DFT results

We ran DFT (PBE) on a (0001) film of Ru (about 9 Å thick, with Pd for the outermost Ru) and found that its ⟨d$_{NN}$⟩ is 2.637 Å, its vertical distance between the top and bottom atoms is 6.559 Å and its substituent–host NN distance in the slab is 2.764 Å.
When a (110) slab of Ba$_{2}$AgSb (No. 225) (5.9 Å thick) is calculated with DFT (PBE), the ⟨d$_{NN}$⟩ is 3.452 Å, the vertical distance between the film's topmost and bottommost nuclei is 2.878 Å and the minimum nearest-neighbour distance is 3.431 Å.
When a (100) slab of Cu$_{2}$As (No. 129) (9.6 Å thick) is calculated with DFT (PBE), the ⟨d$_{NN}$⟩ is 2.445 Å, the vertical distance between the film's topmost and bottommost nuclei is 7.946 Å and the minimum nearest-neighbour distance is 2.404 Å.
We ran DFT (PBEsol) on a (010) slab of β-NaFeO2-type MgSiN$_{2}$ (9.7 Å thick) and found that its ⟨d$_{NN}$⟩ is 1.793 Å, its vertical distance between the film's topmost and bottommost nuclei is 8.457 Å and its minimum nearest-neighbour distance is 1.644 Å.
When a (110) slab of MoGeSi (No. 107) (4.6 Å thick) is calculated with DFT (PBE), the ⟨d$_{NN}$⟩ is 2.530 Å, the vertical distance between the film's topmost and bottommost nuclei is 2.625 Å and the minimum nearest-neighbour distance is 2.475 Å.
When a free-standing 2D crystal of Pb$_{3}$SnO$_{4}$ (No. 6) (thickness of 2 layers) is calculated with PBE+D3(BJ), the ⟨d$_{NN}$⟩ is 2.205 Å, the vertical distance between the top and bottom atoms is 8.648 Å and the average spacing between adjacent layers is 5.883 Å.
When a (010) slab of ordered Ga$_{0.75}$Al$_{0.25}$As (No. 8) (4.1 Å thick) is calculated with DFT (PBE), the ⟨d$_{NN}$⟩ is 2.433 Å, the vertical distance between the film's topmost and bottommost nuclei is 2.558 Å and the minimum nearest-neighbour distance is 2.424 Å.
When a (110) slab of L21-TiNi$_{2}$Al (4.2 Å thick) is calculated with DFT (PBE), the ⟨d$_{NN}$⟩ is 2.407 Å, the vertical distance between the film's topmost and bottommost nuclei is 2.100 Å and the minimum nearest-neighbour distance is 2.382 Å.